{"formula": "Sc-Ti-W-Zn compound ScTi5W2Zn4", "sg": "I4/mmm", "xc": "r2SCAN meta-GGA", "density of states within about 0.4 eV of the Fermi energy [states/eV per atom]": 0.792, "spin polarisation near the Fermi level [%]": -3.67, "largest on-site spin moment [Bohr magnetons]": 1.054}